We ran r²SCAN+rVV10 on K4Na3AgCl8 [R-3m] and found that its closest Ag–Cl contact distance is 2.82 Å, its closest Na–Cl contact distance is 2.83 Å and its closest K–Cl contact distance is 3.06 Å.
We ran r2SCAN on SrCaGa4O8 [Imm2] and found that its average Bader volume per Sr atom is 16.3 Å³, its average Bader volume per Ca atom is 14.6 Å³, its average Bader volume per Ga atom is 9.0 Å³ and its average Bader volume per O atom is 15.9 Å³.
We ran r²SCAN+U on BaZnCrF7 [P21/c] and found that its modulus of the zinc nuclear quadrupole coupling e²Qq/h is 13.4 MHz, its highest-frequency Zn NQR line is 3.98 MHz, its zz component of the Cr electric-field-gradient tensor in its principal axis system is -1.18 ×10²¹ V/m², its η_Q(Cr) is 0.18, its modulus of the chromium nuclear quadrupole coupling e²Qq/h is 4.29 MHz and its highest-frequency Cr NQR line is 2.16 MHz.
We ran r2SCAN on Ba2PtRhN2 [Pmmm] and found that its C_abs/V of a small sphere in water (400–700 nm) is 28 μm²/μm³ and its C_abs/V of a small sphere in water (700–1350 nm) is 7.5 μm²/μm³.
We ran r2SCAN on Y2Ag3Zn [Pmm2] and found that its average Bader charge of Y is 1.66 e, its average Bader charge of Ag is -0.93 e and its average Bader charge of Zn is -0.53 e.
We ran r²SCAN+U+rVV10 on Fe2PdCl6 [C2/c] and found that its zz component of the Fe electric-field-gradient tensor in its principal axis system is 17.3 ×10²¹ V/m² and its η_Q(Fe) is 0.20.
When CH8BN [Pnma] is calculated with r²SCAN+rVV10, the n(C 2p) per atom summed over filled states is 3.2, the occupied C 2p band centre relative to the VBM is -3.88 eV, the n(H 1s) per atom summed over filled states is 0.8, the occupied H 1s band centre relative to the VBM is -3.40 eV, the n(B 2p) per atom summed over filled states is 2.5 and the occupied B 2p band centre relative to the VBM is -0.93 eV.
We ran r2SCAN on SrIrCuGe2 [I-4m2] and found that its real dielectric function ε_1(633 nm) is -1.8 and its imaginary permittivity ε″ at 633 nm is 5.3.
When SrHfSi2O7 [P21/c] is calculated with r2SCAN, the first-order pressure coefficient of the electronic gap is 47.2 meV/GPa, the computed derivative of the band gap with respect to ln V is -5.17 eV, the computed change in the smallest direct energy gap per unit volumetric strain is -5.17 eV and the K is 110 GPa.
We ran r2SCAN on Rb3Ca2PaO6 [C2/m] and found that its average Bader charge of Rb is 0.81 e, its average Bader charge of Ca is 1.56 e, its average Bader charge of Pa is 2.83 e and its average Bader charge of O is -1.40 e.
We ran r2SCAN on CaY2Mg [P4mm] and found that its real dielectric function ε_1(633 nm) is -3.6 and its imaginary permittivity ε″ at 633 nm is 15.
We ran r2SCAN on Mn4CrS8 [R-3m] and found that its zz component of the Cr electric-field-gradient tensor in its principal axis system is -0.43 ×10²¹ V/m², its η_Q(Cr) is 0.00, its modulus of the chromium nuclear quadrupole coupling e²Qq/h is 1.55 MHz and its highest-frequency Cr NQR line is 0.774 MHz.
We ran r²SCAN with spin–orbit coupling on Ba2CeGeO6 [Fm-3m] and found that its split-off energy Δ_so is 0.018 eV, its spin-orbit-induced spin splitting in the valence band is 0.00 meV, its coefficient α of the SOC-induced valence-band spin splitting is 0.00 eV Å, its CB spin splitting is 0.00 meV and its spin-splitting parameter α of the conduction band is 0.00 eV Å.
We ran HSE06 on Cm2SnI2 [P-3m1] and found that its computed minimum direct energy gap is 0.31 eV and its computed E_g (with SOC) is 0.26 eV.
When K8PbTe6 [I-42m] is calculated with r²SCAN+rVV10, the CIE L* is 49, the a* (CIELAB colour) is 5, the b* value is -8 and the CIELAB chroma C* is 9.
We ran r2SCAN on Ti3VPt12 [P4/mmm] (remark: metallic, and in good metals electrons carry most of the heat) and found that its K/G is 2.20, its P-wave velocity V_P is 4.83 km/s, its S-wave velocity V_S is 2.57 km/s, its average elastic wave velocity v_m is 2.87 km/s, its Debye temp. is 346 K and its lower limit of lattice thermal conductivity is 0.91 W m-1 K-1.